Within r2SCAN+rVV10+SOC, Ta2WVS8 (Imm2) is found to have a DOS near EF (about ±0.4 eV) of 0.502 states/eV per atom. Within SOGGA11, Pt3Pd13 (No. 38) is found to have a DOS near EF (about ±0.4 eV) of 1.694 states/eV per atom. Within DFT-PBEsol, a neutral Sb-on-Au antisite in Ni3AuSb8 (R-3) (48-atom cell) is found to have a DOS near EF (about ±0.4 eV) of 0.415 states/eV per atom. A neutral interstitial copper atom (Cu(i)) in FrAgF5 (No. 12) (28-atom host supercell) was studied in TM, where its DOS near EF (about ±0.4 eV) equals 0.266 states/eV per atom. Within r2SCAN+rVV10, a neutral nitrogen vacancy (V(N)) (site 2 of 2) in Ca3CrN3 (No. 63) (28-atom host supercell) is found to have a DOS near EF (about ±0.4 eV) of 0.221 states/eV per atom, a degree of spin polarisation around EF of 37.30 % and a total spin moment ms of the cell of 4.897 μB. CoPtGe2 (P21/m) was studied in DFT-HSE06, where its DOS near EF (about ±0.4 eV) equals 0.143 states/eV per atom. Within DFT-r2SCAN, yttrium-site strontium (Sr(Y)) in AlB2-type yttrium diboride (1 out of 8) is found to have a DOS near EF (about ±0.4 eV) of 0.316 states/eV per atom. Within r2SCAN-L, molybdenum-site tungsten (W(Mo)) in A15 Mo3Ge (No. 223) (with 8.33% tungsten) is found to have a DOS near EF (about ±0.4 eV) of 0.500 states/eV per atom. Within DFT-PBEsol, palladium-site platinum (Pt(Pd)) (next to 12 Pd) in WPd4 (No. 166) (1 out of 28) is found to have a DOS near EF (about ±0.4 eV) of 1.107 states/eV per atom. Within DFT-r2SCAN, aluminum-site vanadium in B2 PdAl (1 out of 16) is found to have a DOS near EF (about ±0.4 eV) of 0.373 states/eV per atom, a degree of spin polarisation around EF of 14.50 %, a total spin moment ms of the cell of 3.391 μB and a largest single-site spin moment (m_max) of 2.553 μB. Within HISS, Hf2PdAl3 (No. 194) is found to have a DOS near EF (about ±0.4 eV) of 0.566 states/eV per atom. Within rVV10, neutral germanium on the indium site (Ge(In)) in Ge2BiInTe5 (No. 156) (36-atom host supercell) is found to have a DOS near EF (about ±0.4 eV) of 0.295 states/eV per atom. Copper-site palladium (Pd(Cu)) (13-fold site) in Ni2Cu7 (No. 189) (with 4.76% palladium) was studied in r2SCAN+rVV10, where its DOS near EF (about ±0.4 eV) equals 0.647 states/eV per atom. Within DFT (LDA), a neutral interstitial oxygen atom (O(i)) in Ag6Cu5Al (No. 38) (36-atom host supercell) is found to have a DOS near EF (about ±0.4 eV) of 0.284 states/eV per atom. Ruthenium-site iridium (Ir(Ru)) in Ca2RuNiGe2 (No. 115) (1 out of 4) was studied in vdW-DF2, where its DOS near EF (about ±0.4 eV) equals 0.662 states/eV per atom. Within DFT-r2SCAN, HfTa2Nb2 (No. 166) is found to have a DOS near EF (about ±0.4 eV) of 1.302 states/eV per atom. Within AM05, CaNb2Ru3 (No. 123) is found to have a DOS near EF (about ±0.4 eV) of 0.656 states/eV per atom. Within AM05, MoFeGa (No. 189) is found to have a DOS near EF (about ±0.4 eV) of 0.562 states/eV per atom. Within TM, BaSrAg2Sn12 (No. 139) is found to have a DOS near EF (about ±0.4 eV) of 0.433 states/eV per atom. UNi2P2 (I4/mmm) was studied in DFT-HSE06, where its DOS near EF (about ±0.4 eV) equals 0.352 states/eV per atom, its degree of spin polarisation around EF equals 16.70 % and its largest single-site spin moment (m_max) equals 2.035 μB. A neutral manganese vacancy (V(Mn)) (next to 2 Co, 9 Ni and 1 Pt) in Mn3Co2Pt2Ni5 (No. 6) (24-atom host supercell) was studied in DFT-r2SCAN, where its DOS near EF (about ±0.4 eV) equals 0.707 states/eV per atom, its degree of spin polarisation around EF equals -47.53 %, its total spin moment ms of the cell equals 34.89 μB and its largest single-site spin moment (m_max) equals 3.802 μB. AgSn4Sb5 (I4/mmm) was studied in vdW-DF, where its DOS near EF (about ±0.4 eV) equals 0.509 states/eV per atom. Within DFT-HSE06, germanium-site ruthenium (Ru(Ge)) in A15-type V3Ge (1 out of 8) is found to have a DOS near EF (about ±0.4 eV) of 0.747 states/eV per atom. Within HSE06+D3(BJ), a neutral titanium vacancy (V(Ti)) in ZrTiTe4 (No. 10) (48-atom host supercell) is found to have a DOS near EF (about ±0.4 eV) of 0.268 states/eV per atom.